When RbBiBe2F8 (space group R32) is calculated with r²SCAN, the ΔE(VB1–VB2) is 0.16 eV.
When cubic K2LiGaF6 (space group Fm-3m, No. 225) is calculated with r²SCAN, the ΔE(VB1–VB2) is 0.00 eV.
We ran r2SCAN+rVV10 on triclinic C12H32Cl2MgN4O6 (space group P-1, No. 2) and found that its ΔE(VB1–VB2) is 0.02 eV.
When trigonal Cs2RbSb2Cl9 (space group P-3m1, No. 164) is calculated with r2SCAN+rVV10, the ΔE(VB1–VB2) is 1.92 eV.
We ran r2SCAN+rVV10 on triclinic C12H12N4O3 (space group P-1, No. 2) and found that its ΔE(VB1–VB2) is 0.09 eV.
When orthorhombic ZnIn2O4 (space group Pnma, No. 62) is calculated with r²SCAN, the ΔE(VB1–VB2) is 0.20 eV.
When orthorhombic Rb2NaLiTe2 (space group Ibam, No. 72) is calculated with r2SCAN+rVV10, the ΔE(VB1–VB2) is 0.00 eV.
When Ba4Ga(CN2)N3 (space group P21/c) is calculated with r²SCAN, the ΔE(VB1–VB2) is 0.09 eV.
When tetragonal Cs2TlHCl6 (space group I4mm, No. 107) is calculated with r2SCAN+rVV10, the ΔE(VB1–VB2) is 0.13 eV.
We ran r2SCAN+rVV10 on triclinic C6H9N3O5 (space group P-1, No. 2) and found that its ΔE(VB1–VB2) is 0.08 eV.
We ran r2SCAN+rVV10 on triclinic C9H12Cl2NO4P (space group P-1, No. 2) and found that its ΔE(VB1–VB2) is 0.00 eV.
When YTaPt2Sn2 (space group Pmn21) is calculated with r²SCAN, the ΔE(VB1–VB2) is 0.07 eV.
When monoclinic Sr2LaAgTe4 (space group P2/m, No. 10) is calculated with r2SCAN+rVV10, the ΔE(VB1–VB2) is 0.36 eV.
When Zn3In2Se6 (space group R3) is calculated with r2SCAN+rVV10, the ΔE(VB1–VB2) is 0.01 eV.
When rhombohedral Ag4CuCl5 (space group R3m, No. 160) is calculated with r2SCAN+rVV10, the ΔE(VB1–VB2) is 0.00 eV.
We ran r2SCAN+rVV10 on rhombohedral RbYIn2Cl6 (space group R3, No. 146) and found that its ΔE(VB1–VB2) is 0.35 eV.
When monoclinic C14H10O4 (space group P2/c, No. 13) is calculated with r2SCAN+rVV10, the ΔE(VB1–VB2) is 0.00 eV.
We ran r2SCAN+rVV10 on cubic Na2HgI4 (space group Fd-3m, No. 227) and found that its ΔE(VB1–VB2) is 0.00 eV.
When rhombohedral AgSiP (space group R3m, No. 160) is calculated with r²SCAN, the ΔE(VB1–VB2) is 0.89 eV.
We ran r²SCAN on monoclinic BiTeO4 (space group Cc, No. 9) and found that its ΔE(VB1–VB2) is 0.06 eV.
When monoclinic Fr2Te5 (space group C2/m, No. 12) is calculated with r2SCAN+rVV10, the ΔE(VB1–VB2) is 0.61 eV.
We ran r2SCAN+rVV10 on monoclinic SrGa2I8 (space group C2/m, No. 12) and found that its ΔE(VB1–VB2) is 0.00 eV.
When monoclinic Cs4AuBr2Cl (space group P2/m, No. 10) is calculated with r2SCAN+rVV10, the ΔE(VB1–VB2) is 0.91 eV.
When monoclinic Rb2InBr3 (space group C2/c, No. 15) is calculated with r2SCAN+rVV10, the ΔE(VB1–VB2) is 0.00 eV.